DFT results

| Crystal | Symmetry | Case | Method | Remark | Result |
|---|---|---|---|---|---|
| PtAl2 | Fm-3m | fluorite-type structure, in tension along [100], other stresses relaxed | DFT (r2SCAN) | - | length of the most stretched Al–Al bond at 0% tensile strain 2.949 angstrom; length of the most stretched Al–Al bond at 1% tensile strain 2.979 angstrom; length of the most stretched Al–Al bond at 2.5% tensile strain 3.023 angstrom; length of the most stretched Al–Al bond at 5% tensile strain 3.097 angstrom; length of the most stretched Al–Al bond at 7.5% tensile strain 3.171 angstrom |
| Al (aluminum) | No. 225 | pure shear stress on the (001) plane in the [110] direction | DFT (r2SCAN) | - | separation of the neighboring aluminum atoms pulled apart most when sheared to 0% strain 2.820 angstrom; separation of the neighboring aluminum atoms pulled apart most when sheared to 1.4% strain 2.835 angstrom; separation of the neighboring aluminum atoms pulled apart most when sheared to 3.5% strain 2.858 angstrom; separation of the neighboring aluminum atoms pulled apart most when sheared to 7% strain 2.900 angstrom; separation of the neighboring aluminum atoms pulled apart most when sheared to 10.5% strain 2.947 angstrom; separation of the neighboring aluminum atoms pulled apart most when sheared to 14% strain 2.998 angstrom |
| AuAl2 (purple plague) | No. 225 | fluorite structure, (001)[100] shear, other stress components relaxed | DFT (r2SCAN) | the structure may change to another form before the highest stress | separation of the neighboring aluminum atoms pulled apart most when sheared to 14.9% strain 3.523 angstrom; separation of the neighboring aluminum atoms pulled apart most when sheared to 15.8% strain 3.560 angstrom; separation of the neighboring aluminum atoms pulled apart most when sheared to 17.5% strain 3.629 angstrom; separation of the neighboring aluminum atoms pulled apart most when sheared to 21% strain 3.763 angstrom; separation of the neighboring aluminum atoms pulled apart most when sheared to 23.2% strain 3.828 angstrom; separation of the neighboring aluminum atoms pulled apart most when sheared to 24.5% strain 3.857 angstrom |